Calculated properties

[PBE+U] Fe6GeO8 (Cc): total magnetic moment per atom = 0.00 Bohr magnetons per atom
[r²SCAN] Mn2SeTe (P4mm): total magnetic moment per atom = 1.20 Bohr magnetons per atom
[GGA-PBEsol] AuCrTe2 (P-3m1): total magnetic moment per atom = 0.80 Bohr magnetons per atom
[GGA-PBEsol] CrPd3Co2O6 (C2/m, no. 12), +1.5% equibiaxial strain in (001): total magnetic moment per atom = 0.25 Bohr magnetons per atom
[DFT-LDA] SmPd2Ga2 (I4/mmm, no. 139), -2% equibiaxial strain in (110): total magnetic moment per atom = 1.19 Bohr magnetons per atom
[DFT-LDA] MoFe2B4 (Immm, no. 71): total magnetic moment per atom = 0.18 Bohr magnetons per atom
[GGA-PBEsol] CrTiNbN3 (P3m1, no. 156), -2% equibiaxial strain in (0001): total magnetic moment per atom = 0.37 Bohr magnetons per atom
[GGA-PBEsol] HfVO4 (P-42_1m, no. 113), +2% biaxial (001) strain at constant perpendicular cell length: total magnetic moment per atom = 0.17 Bohr magnetons per atom